Computed values

MgAg5Hg2 (Pbam) by DFT-r2SCAN -> density 10.89 g/cm³, energy above competing phases 12 meV/atom, cohesive energy 2.18 eV/atom, states at Fermi level 0.26 per eV per atom
full-Heusler AlFe$_2$Ta (Fm$\bar{3}$m) by DFT-r2SCAN -> formation energy -0.29 eV/atom